| Formula | Space group | lab value | Method | Result |
|---|---|---|---|---|
| MnFe3B2 | Fmm2 | - | r²SCAN | density 7.24 g/cm³; energy above competing phases 40 meV/atom; cohesive energy 5.17 eV/atom; states at Fermi level 0.51 per eV per atom |
| Cs2NiMnO4 | P2 | - | r²SCAN+U | density 5.06 g/cm³; energy above competing phases 195 meV/atom |
| CsZn4Fe5S12 | P1 | - | r²SCAN | density 3.67 g/cm³; energy above competing phases 48 meV/atom; cohesive energy 3.74 eV/atom |
| InGaN2 | Pna21 | - | r²SCAN | density 6.63 g/cm³; energy above competing phases 16 meV/atom; cohesive energy 4.06 eV/atom |
| Ni2TaSi | Imm2 | - | r²SCAN | density 10.81 g/cm³; energy above competing phases 100 meV/atom; cohesive energy 6.01 eV/atom; states at Fermi level 0.60 per eV per atom |
| MgInGaO4 | R3m | - | r²SCAN | density 5.58 g/cm³; energy above competing phases 30 meV/atom; cohesive energy 4.87 eV/atom |
| ScGa5As | Cm | - | r²SCAN | density 5.59 g/cm³; energy above competing phases 62 meV/atom; cohesive energy 3.41 eV/atom; states at Fermi level 0.23 per eV per atom |
| GaSnTaS5 | P1 | - | r²SCAN+rVV10 | density 4.96 g/cm³; energy above competing phases 64 meV/atom; cohesive energy 4.59 eV/atom; states at Fermi level 0.19 per eV per atom |
| NaCaP | P4/nmm | - | r²SCAN | density 2.27 g/cm³; energy above competing phases 36 meV/atom; cohesive energy 3.14 eV/atom |
| W2NiC2 | Pnma | - | r²SCAN | density 14.32 g/cm³; energy above competing phases 332 meV/atom; cohesive energy 6.97 eV/atom; states at Fermi level 0.38 per eV per atom |
| Nb3N4 | C2/m | - | r²SCAN | density 6.91 g/cm³; states at Fermi level 0.19 per eV per atom |
| MnAuSi2 | P21/m | - | r²SCAN | density 8.43 g/cm³; energy above competing phases 157 meV/atom; cohesive energy 4.04 eV/atom; states at Fermi level 0.31 per eV per atom |
| Co9S8 | Fm-3m | density = 5.22 g/cm³ (cobalt pentlandite, from X-ray cell, natural mineral), cohesive energy = 4.23 eV per atom | r²SCAN | density 5.69 g/cm³; cohesive energy 4.32 eV/atom; states at Fermi level 0.298 per eV per atom |
| WBe2C2 | P-3m1 | - | r²SCAN | density 9.16 g/cm³; energy above competing phases 186 meV/atom; cohesive energy 6.22 eV/atom; states at Fermi level 0.20 per eV per atom |
| NiB8 | R-3m | - | r²SCAN | density 3.89 g/cm³; energy above competing phases 218 meV/atom; cohesive energy 5.86 eV/atom; states at Fermi level 0.07 per eV per atom |
| CuMoF5 | P-1 | - | r²SCAN+U | density 4.52 g/cm³; energy above competing phases 39 meV/atom |
| CaB2TeO6 | P21/c | - | r²SCAN | density 3.86 g/cm³; energy above competing phases 39 meV/atom; cohesive energy 5.72 eV/atom |
| Hg4SiO4 | C2/c | - | r²SCAN+rVV10 | density 9.70 g/cm³; energy above competing phases 25 meV/atom; cohesive energy 3.35 eV/atom |
| ScTiCo2Be18Si4 | I4/mcm | - | GGA-PBEsol | density 3.24 g/cm³; energy above competing phases 59 meV/atom; states at Fermi level 0.22 per eV per atom |
| TiSO4 | Fmm2 | - | r²SCAN+U+rVV10 | density 2.49 g/cm³; energy above competing phases 94 meV/atom |
| Zn3AlAs3 | P-4m2 | - | r²SCAN+rVV10 | density 5.11 g/cm³; energy above competing phases 16 meV/atom; cohesive energy 2.87 eV/atom |
| La2MoO5 | P4/m | - | r²SCAN | density 6.19 g/cm³; energy above competing phases -4 meV/atom; cohesive energy 6.65 eV/atom |
| B2As | C2/m | - | r²SCAN+rVV10 | density 4.20 g/cm³; energy above competing phases 15 meV/atom; cohesive energy 5.37 eV/atom |
| Bi2NbO5 | Immm | - | r²SCAN+rVV10 | density 8.79 g/cm³; energy above competing phases 215 meV/atom; cohesive energy 5.10 eV/atom; states at Fermi level 0.11 per eV per atom |